Calculated properties

Task: estimate the r2SCAN+D3(BJ) result for LuSb2O4Cl (P4/mmm) (remark: without LO-TO splitting).
Answer: top optical phonon 580 cm⁻¹

Q: What does HISS give for ordered LaSn0.5Ge0.5 (Pm)?
A: The density of states within about 0.4 eV of the Fermi level is 0.563 states/eV per atom and the energy of mixing from LaSn and LaGe in the Cmcm structure is 21.20 meV/atom.